Simulation summary

formula & system & method & remark & bond dissociation energy at 0 K [eV] \\
\hline
gas-phase loss of an Cl atom from TiCl$_4$(py), giving TiCl$_3$(py) & py: pyridine & B2GP-PLYP-D3(BJ)//ωB97X-D3(BJ) & not checked against measurements & 3.22 \\
gas-phase dissociation IrCp(N2) → IrCp + N2 & - & CCSD(T)//ωB97X-D3(BJ) & not checked against measurements & 1.46 \\
gas-phase dissociation CoCp(NMe3) → CoCp + NMe3 & - & B2GP-PLYP-D3(BJ)//ωB97X-D3(BJ) & not checked against measurements & 1.52 \\
gas-phase PdF(pentane-2,4-dionato) → PdF + pentane-2,4-dionato & acac: acetylacetonato & B2GP-PLYP-D3(BJ)//ωB97X-D3(BJ) & not checked against measurements & 2.86 \\
gas-phase dissociation ZrF3(NMe2) → ZrF2(NMe2) + F & - & CCSD(T)//ωB97X-D3(BJ) & not checked against measurements & 6.67 \\
gas-phase dissociation TeMe(NEt2) → Te(NEt2) + CH3 & - & ωB97M-V//ωB97X-D3(BJ) & not checked against measurements & 2.06 \\
gas-phase dissociation YCl2(OiPr) → YCl2 + OiPr & - & CCSD(T)//ωB97X-D3(BJ) & not checked against measurements & 5.26 \\
gas-phase dissociation BMe3(OMe2) → BMe3 + Me2O & - & CCSD(T)//ωB97X-D3(BJ) & not checked against measurements & 0.23 \\
gas-phase dissociation TeMePh → TePh + CH3 & - & PBE0-D3(BJ)//ωB97X-D3(BJ) & not checked against measurements & 2.13 \\
gas-phase MoCl$_5$[N(Si(CH3)3)2] → MoCl$_5$ + N(Si(CH3)3)2 & hmds: bis(trimethylsilyl)amido & ωB97M-V//ωB97X-D3(BJ) & not checked against measurements; the double hybrid and the other functionals disagree & 1.33 \\
gas-phase dissociation SbMe2(tBu) → SbMe(tBu) + CH3 & - & PBE0-D3(BJ)//ωB97X-D3(BJ) & not checked against measurements & 2.47 \\
gas-phase dissociation GeH3(hmds) → GeH2(hmds) + H & hmds: bis(trimethylsilyl)amido & ωB97M-V//ωB97X-D3(BJ) & not checked against measurements & 3.44 \\